Simulation summary

Sn3CO8 [C2]
functional: HSE03
computed smallest valence-to-conduction band gap at the same k-point: 3.273 eV